Simulation summary

formula  symmetry  functional  mean distance d_avg of the 16 nearest atoms from the Zr site [Å]
intermetallic Zr4Ir7Co  C2/m, No. 12  DFT (PBEsol)  3.054